Simulation summary

| Compound | Space group | Case | Theory | DOS within ~0.4 eV of EF [states/eV per atom] |
|---|---|---|---|---|
| HfZr4C5 | I4/mmm | neutral Zr-on-Hf antisite, 50-atom cell | HSE | 0.097 |
| hexagonal SnZr₄C₂Sb | P6̄m2 | V_Zr× defect (site 2 of 2), 32-atom supercell | vdW-DF2 | 0.443 |